Within r²SCAN, the 11 non-hydroxyl O atoms (those within 4 Å of the defect) at interstitial H (charge +1; as a hydroxyl; nearest metals Zn at 2.3 Å, Zn at 2.3 Å, Zn at 2.6 Å, Zn at 2.6 Å and In at 2.8 Å) in a-InGaZnO₄ (remark: not checked against measurements; a learned potential made the glass; without the cell's charged background, about 0.2 eV higher per unit of positive charge) is found to have an initial-state ⟨EB(defect) − EB(no defect)⟩ for the O 1s level of the same atoms of 0.08 eV.